{"compound": "orthorhombic tungsten phosphide", "method": "DFT-LDA", "magnetic moment [μB per atom]": 0.00}